First-principles data

Task: estimate the GGA-PBEsol result for the band of the symmetric C-H stretch of CH3 bonded to C (one mode per cell) at the reacting site after the step AlMe2(OiPr) → AlMe(OiPr)* + Me* on pristine Ru(0001) slab (computational cell 1.0 nm² in area) (remark: such values missed their lab check in r2SCAN+rVV10; the product may have lower forms).
Answer: vibrational frequency in the harmonic approximation 2951 cm-1

Task: estimate the GGA-PBEsol result for the band of the Mo-Cl stretch of Cl bonded to Mo (mixed with the skeletal bend at Mo bonded to three Cl and two O; the higher in wavenumber of 2 such; 2 modes per cell) at the reacting site after the step O-MoCl4* + H2O → O-MoCl3(OH)* + HCl (earlier: MoCl5 binds at O-H and loses Cl as HCl) on hydroxylated α-Al2O3(0001) (15.3 bridging OH/nm²) (computational cell 1.4 nm² in area) (remark: such values missed their lab check in r2SCAN+rVV10; the product may have lower forms; less sure, as it couples to atoms that were held).
Answer: harmonic freq. (intensity-weighted avg.) 387 cm-1

Q: What does GGA-PBEsol give for the band of the antisymmetric N-H stretch of hydrogen-bonded NH2 bonded to Ru and Si (one mode per cell) at the reacting site after the step Ru(chd)(CO)3 → Ru(chd)(CO)2* + CO (chd = 1,3-cyclohexadiene) on β-Si3N4(0001) with 6.0 NH2 and 6.0 NH per nm² (1.5 nm² cell) (remark: such values missed their lab check in r2SCAN+rVV10; the product may have lower forms)?
A: The vibrational frequency in the harmonic approximation is 3364 cm-1.

Task: estimate the r2SCAN+rVV10 result for the band of the Hf-O stretch of OH bonded to Hf (mixed with the torsion of OH bonded to Hf; one mode per cell) at the reacting site before the step O-H* + GaEt3 → O-GaEt2* + C2H6 on hydroxylated (-111) surface of monoclinic HfO2 with 2.3 terminal OH/nm² and 2.3 bridging OH/nm² (computational cell 1.3 nm² in area) (remark: such values missed their lab check in r2SCAN+rVV10).
Answer: vibrational frequency in the harmonic approximation 536 cm-1

Q: What does r2SCAN+rVV10 give for the band of the wag of CH2 bonded to two C (mixed with the C-C stretch of CH2 bonded to two C; C-C stretch of CH bonded to two C and Ir; the lower in wavenumber of 2 such; one mode per cell) at the reacting site after the step O-H* + Ir(MeCp)(chd) → O-Ir(chd)* + MeCpH (chd = 1,3-cyclohexadiene) on α-cristobalite SiO2(101) with 4.9 single silanols per nm² (1.6 nm² cell) (remark: such values missed their lab check in r2SCAN+rVV10; the product may have lower forms)?
A: The vibrational frequency in the harmonic approximation is 1282 cm-1.

Task: estimate the r2SCAN+rVV10 result for the band of the O-H stretch of hydrogen-bonded OH bonded to Ga and In (one mode per cell) at the reacting site after the step O-SiH2(NEt2)* + H2O → O-SiH2(OH)* + HNEt2 (earlier: SiH2(NEt2)2 binds at O-H and loses NEt2 as HNEt2) on a-InGaZnO4 (6.9 OH/nm²) (computational cell 1.2 nm² in area) (remark: such values missed their lab check in r2SCAN+rVV10; one small patch, and a learned potential made the glass; the product may have lower forms).
Answer: vibrational frequency in the harmonic approximation 3220 cm-1 and ω_harm (D in place of H) 2352 cm-1

Task: estimate the RPBE at r2SCAN's lattice result for N on O's site next to Ti on Mg's site in MgO (Fm-3m) (charge +1, C4v symmetry, local vibrational mode: the only one, mainly a stretch of Ti-N) (remark: its lab check passed, but had no case like this).
Answer: vibrational frequency in the harmonic approximation 812 cm-1

Task: estimate the r²SCAN result for substitutional Si on the Ga site adjacent to substitutional Al on the Ga site in GaN (charge +1, Cs symmetry, local vibrational mode: the 9th highest of 9 found about its light atoms, in a phonon gap) (remark: its lab check passed, but had no case like this; further local modes may be missing).
Answer: vibrational frequency in the harmonic approximation 387 cm-1 and harmonic LVM frequency ω with ³⁰Si instead of ²⁸Si as the defect Si atom 384 cm-1

Q: What does r2SCAN+rVV10 give for the band of the wag of SH2 bonded to Zn (mixed with the rock of SH2 bonded to Zn; the lower in wavenumber of 2 such; 2 modes per cell) at the reacting site before the step S-H* + HfCl4 → S-HfCl3* + HCl on mixed adlayer of H2S, SH and H on sphalerite-structure ZnS(110), formed by adsorbing one molecule per top-layer Zn and dissociating a third of the molecules (computational cell 1.2 nm² in area)?
A: The harmonic freq. (intensity-weighted avg.) is 512 cm-1 and the ω_harm (D in place of H) is 373 cm-1.

Q: What does rev-vdW-DF2 give for the band of the antisymmetric Mo-F stretch of F bonded to Mo (the higher in wavenumber of 2 such; one mode per cell) at the reacting site after the step MoF6 → MoF5* + F* on bare Ir(111) (1.0 nm² cell) (remark: such values missed their lab check in r2SCAN+rVV10; the product may have lower forms)?
A: The vibrational frequency in the harmonic approximation is 687 cm-1.

Q: What does PBEsol at r2SCAN's lattice give for O in an interstitial position adjacent to substitutional B on the Si site in zinc-blende Si0.5Ge0.5 (F-43m) (an ordered alloy, charge -1, C1 but nearly Cs symmetry, local vibrational mode: the 2nd highest of 6, mainly a stretch of Ge-B) (remark: the structure may be metastable in r2SCAN)?
A: The harmonic wavenumber for a supercell of 64 lattice sites with single-k-point sampling is 597 cm-1.

Task: estimate the RPBE at r2SCAN's lattice result for interstitial O adjacent to interstitial O in bixbyite In2O3 (charge -2, C1 symmetry, local vibrational mode: the highest of 5, mainly a stretch of O-O) (remark: its lab check passed, but had no case like this).
Answer: harmonic wavenumber for a supercell of 80 lattice sites with single-k-point sampling 860 cm-1

Task: estimate the GGA-PBEsol result for substitutional W on the Mo site adjacent to substitutional N on the S site in molybdenite (MoS2) (P6_3/mmc) (2H polytype, at the measured lattice, charge 0, Cs symmetry, local vibrational mode: the highest of 3).
Answer: vibrational frequency in the harmonic approximation 599 cm-1

Task: estimate the rev-vdW-DF2 result for the band of the twist of CH2 bonded to two Mo and O (one mode per cell) at the reacting site after the step OMe* → H2C=O* + H* (earlier: OMe is adsorbed alone) on pristine Mo(110) slab (computational cell 1.1 nm² in area) (remark: such values missed their lab check in r2SCAN+rVV10; the product may have lower forms).
Answer: vibrational frequency in the harmonic approximation 1060 cm-1

Task: estimate the r2SCAN+rVV10 result for the band of the C-C stretch of CH3 bonded to C (the 3rd highest in wavenumber of 3 such; 2 modes per cell) at the reacting site after the step Si-H* + Mo(NtBu)2(NMe2)2 → Si-Mo(NtBu)2(NMe2)* + HNMe2 on H-passivated Si(100)-2×1 surface made up of H–Si–Si–H dimers (computational cell 1.2 nm² in area) (remark: the product may have lower forms).
Answer: harmonic freq. (intensity-weighted avg.) 815 cm-1 and ω_harm (D in place of H) 704 cm-1

Task: estimate the r²SCAN result for H in an interstitial position adjacent to H in an interstitial position in α-quartz GeO2 (charge 0, C2 symmetry, local vibrational mode: the 3rd highest of 5, a rattling of H2 mixed with its rotation, which is far from harmonic, in a phonon gap) (remark: its lab check passed, but had no case like this).
Answer: vibrational frequency in the harmonic approximation 733 cm-1

Q: What does r2SCAN+rVV10 give for a gain peak (mostly the umbrella of CH3 bonded to Si) in the infrared difference spectrum (after less before, reacting groups only, field normal to the surface, 20 cm-1 line width) of the step SiMe3(NMe2) → SiMe3* + NMe2* on bare InAs(110) (computational cell 1.6 nm² in area) (remark: the product may have lower forms)?
A: The vibrational frequency in the harmonic approximation is 1255 cm-1.

Q: What does r²SCAN give for C on Si's site next to Ga on Si's site in 4H-SiC (P63mc) (4H polytype, charge 0, Cs symmetry, local vibrational mode: the 2nd highest of 3, in a phonon gap) (remark: its lab check passed, but had no case like this)?
A: The vibrational frequency in the harmonic approximation is 670 cm-1 and the harmonic wavenumber ν̃ with the defect's carbon-12 atom replaced by carbon-13 is 667 cm-1.